Computed values

A15 Mo$_{3}$Ge
functional: vdW-DF2
density of electronic states g(E) within roughly 0.4 eV on either side of the Fermi level: 0.512 states/eV per atom